DFT results

Q: What does rev-vdW-DF2 give for the band of the rock of CH3 bonded to Si (mixed with the antisymmetric Si-C stretch of CH3 bonded to Si; motion of the slab's own bonds; the 2nd highest in wavenumber of 3 such; 5 modes per cell) at the reacting site after the step O-H* + HfCl4 → O-HfCl3* + HCl on trimethylsilylated α-cristobalite SiO2(101) (2.4 OSiMe3/nm², 2.4 OH/nm²) (1.6 nm² cell) (remark: such values missed their lab check in r2SCAN+rVV10; one of several forms of this termination; the product may have lower forms; less sure, as it couples to atoms that were held)?
A: The harmonic wavenumber (intensity-weighted mean) is 780 cm-1.

Q: What does PBEsol give for the band of the Ge-B stretch of BH2 bonded to Ge and Si (mixed with the bend of SiH bonded to B and two Si; skeletal bend at SiH bonded to B and two Si; the lower in wavenumber of 2 such; one mode per cell) at the reacting site after the step BH3(g) → BH2* + H* (at the two atoms of one dimer (bare Si and bare Ge)) on Si(001)-(2×1) surface terminated with hydrogen except at the reaction site (2.4 nm² cell) (remark: other bonds also changed, which the equation doesn't show; the product may have lower forms)?
A: The harmonic wavenumber is 518 cm-1.

Q: What does r²SCAN+rVV10 give for a gain peak (mostly the scissor of NH2 bonded to Si) in the infrared difference spectrum (after less before, reacting groups only, field normal to the surface, 20 cm-1 line width) of the step N-H* + SiMe3(NMe2) → N-SiMe3* + HNMe2 on amorphous Si3N4 with 4.3 NH2 and 4.3 NH per nm² (1.2 nm² cell) (remark: such values missed their lab check in r2SCAN+rVV10; one small patch, and a learned potential made the glass; the product may have lower forms)?
A: The harmonic wavenumber is 1558 cm-1.